Calculated properties

* gaseous Al(OH)3, name: trihydroxoaluminium: binary-encounter-Bethe (BEB) theory on G0W0 levels//ωB97X-D3(BJ) (remark: not checked against measurements) energy of the electron-impact ionisation cross-section maximum 88 eV
* gaseous 4-NCC6H4NH2, name: 4-aminobenzonitrile: binary-encounter-Bethe (BEB) theory on G0W0 levels//ωB97X-D3(BJ) (remark: not checked against measurements) energy of the electron-impact ionisation cross-section maximum 76 eV
* gaseous SiMe2Br2, name: dibromodimethylsilane: binary-encounter-Bethe (BEB) theory on G0W0 levels//ωB97X-D3(BJ) (remark: not checked against measurements) energy of the electron-impact ionisation cross-section maximum 64 eV
* gaseous MgI, name: magnesium monoiodide: binary-encounter-Bethe (BEB) theory on G0W0 levels//ωB97X-D3(BJ) (remark: not checked against measurements) energy of the electron-impact ionisation cross-section maximum 44 eV
* gaseous SbCl2(SMe), name: dichloro(methanethiolato)antimony: binary-encounter-Bethe (BEB) theory on G0W0 levels//ωB97X-D3(BJ) (remark: not checked against measurements) energy of the electron-impact ionisation cross-section maximum 64 eV
* gaseous SiF2(NH2)2, name: diaminodifluorosilane: binary-encounter-Bethe (BEB) theory on G0W0 levels//ωB97X-D3(BJ) (remark: not checked against measurements) energy of the electron-impact ionisation cross-section maximum 92 eV
* gaseous GeCl3, name: trichlorogermyl radical: binary-encounter-Bethe (BEB) theory on G0W0 levels//ωB97X-D3(BJ) (remark: not checked against measurements) energy of the electron-impact ionisation cross-section maximum 66 eV